Calculated properties

r²SCAN gives HoCuW2O8 (P2/c) an elastic constant (C46) of 13.5 GPa. r²SCAN predicts that In2Ir5B4 (Cm) has a formation energy of -0.20 eV/atom. r2SCAN+rVV10 gives RhSbS4 (C2/m) an electron effective mass of 2.50 m_e. r²SCAN gives Sr2LaAu (Amm2) a volume of 42.3 Å³/atom.